Simulation summary

corundum (aluminum oxide), aluminum interstitial (Al_i), net spin 1 μB at charge 0 and 0 μB at charge -1, in a metastable form at charge 0 by r²SCAN (remark: such values missed their lab check) => Franck–Condon relaxation energy in charge state 0 after a vertical transition from charge state -1 1.30 eV, S (q = 0, from the q = -1 geometry) 21, accepting-mode phonon energy ħΩ for charge state 0, along the 0/-1 configuration coordinate 51 meV, Franck–Condon relaxation energy in charge state -1 after a vertical transition from charge state 0 1.42 eV, S (q = -1, from the q = 0 geometry) 22, accepting-mode phonon energy ħΩ for charge state -1, along the 0/-1 configuration coordinate 56 meV